GGA-PBEsol run on orthorhombic ZnSiO3 [Amm2] (remark: doubtful) finished: directionally averaged hole effective mass (harmonic mean) = 1.817 m_0
r²SCAN run on Cd2Hg3S3Se2 [Imm2], (010) surface, 6.3 Å film finished: specific surface energy = 0.3 J m⁻²
HSE run on (100)-oriented orthorhombic MgHg2Zn2Te5 surface [Imm2], d_slab = 4.4 Å finished: calculated energy band gap = 2.3 eV
GGA-PBEsol run on orthorhombic Sr2Cu3O5 [Cmmm] finished: average volume per atom = 13 Å3/atom
SG4 run on (0001)-oriented hexagonal Ag3InGa3 surface [P6_3/mmc], d_slab = 9.5 Å (remark: doubtful) finished: DOS within ~0.2 eV of EF = 0.348 states/eV per atom
r²SCAN run on Cs6Fe2O5 [Cm], Rb substituting for Cs (18-fold site), 1 in 12 finished: unit-cell edge length a = 7.468 Å, b-axis length = 12.24 Å, unit-cell parameter c = 7.316 Å, average distance from the dopant site to its 2 nearest neighbors = 2.960 Å, ΔV_atom/V_atom = -1.079 %
r²SCAN run on orthorhombic perovskite ScAlO3, tantalum-for-aluminum substitution, substituted fraction x = 1/8 finished: net μ_spin per cell = 2 μ_B
r²SCAN run on B2 ScPd, neutral oxygen interstitial defect, 32-atom supercell finished: largest displacement of a host atom = 0.539 Å
HSE run on (100)-oriented tetragonal Ga5PAs2Sb2 surface [I-4m2], d_slab = 4.1 Å finished: specific surface energy = 0.5 J m⁻²
r2SCAN+rVV10 run on Na3MoCl6 [P-31c] finished: maximum site-projected spin moment = 2.282 μ_B
DFT-LDA run on rhombohedral MgCd3ZnTe5 [R3m] (remark: doubtful: it includes the strain energy of another functional's geometry) finished: E_f = -0.4 eV atom⁻¹
MACE-MPA-0 (machine-learned potential) run on hexagonal Y2IrGa3 [P6_3/mmc] finished: E_f = -0.7 eV atom⁻¹